{"compound": "gold thallium antimonide Au2TlSb", "space_group": "Pmc21, no. 26", "method": "DFT-r2SCAN", "bulk modulus [GPa]": 28}
{"compound": "Na2CaNb4O8", "space_group": "P-62m", "system": "gap: G0W0", "method": "G₀W₀@r2SCAN", "calculated least direct gap by G0W0, before the exciton [eV]": 2.43}
{"compound": "bismuth indium sulfide Bi4InS7", "space_group": "Cm, no. 8", "method": "r2SCAN+rVV10", "shear modulus [GPa]": 13, "Young's modulus [GPa]": 34}
{"compound": "Ca-Ni-Ga compound Ca3Ni2Ga3", "space_group": "Cmcm, no. 63", "method": "DFT-r2SCAN", "magnetic moment [μB/atom]": 0.00}